DFT results

## non-crystalline InGaZnO4 formed by cooling at 3 kelvin per picosecond, O atom (bonded to 2 In, 1 Ga and 1 Zn; 2.86 Å from the defect) at interstitial H (charge -1; as H on metal; nearest metals In at 1.9 Å, In at 2.0 Å, Ga at 2.7 Å, Ga at 2.8 Å and Zn at 3.0 Å)
HSE06 on r2SCAN geometries results
remark: such values missed their lab check; a learned potential made the glass; usually not the lowest form at this charge
C_Q(¹⁷O): 1.91 MHz